Calculated properties

PBE run on zinc-blende CdS (space group F-43m), +0.75% biaxial strain in the (111) plane (remark: doubtful) finished: static ε_r = 10.5; vs experimental value: unstrained CdS (P63mc): static permittivity = 9.4
PBE run on ordered Mg0.5Cd0.5Se (space group #160) (remark: doubtful) finished: static ε_r = 9.1
PBEsol run on Ta2O5 (space group #55) finished: static ε_r = 12.5; vs experimental value: Ta2O5 (amorphous): static permittivity = 23
RPBE run on α-LiAlO2 (space group R-3m), -1.5% uniaxial strain along [0001] finished: static ε_r = 12.8
PBEsol run on wurtzite BeO, shear strain of +2.25% between the [0001] and [11-20] directions finished: static ε_r = 7.1; vs experimental value: unstrained BeO (P63mc): static permittivity = 6.7 (ceramic)
PBE+D3(BJ) run on cubic BaCl2 (space group Fm-3m) finished: static ε_r = 7.6; vs experimental value: BaCl2 (Pnma): static permittivity = 11 (anhydrous)
PBE run on AlInSc2N4 (space group #8), under 5 GPa finished: static ε_r = 41.1
LDA run on Mg2STe (space group P3m1) finished: static ε_r = 7.8